DFT results

According to r²SCAN-L, CaB2C2 in No. 140 has a site-averaged σ_iso(¹³C) of 60.8 ppm and a between-site spread of carbon-13 nuclear magnetic shielding of 0 ppm.

At the r²SCAN-L level, T2-MgAl2C2 shows a site-averaged σ_iso(¹³C) of 130.7 ppm and a between-site spread of carbon-13 nuclear magnetic shielding of 0 ppm.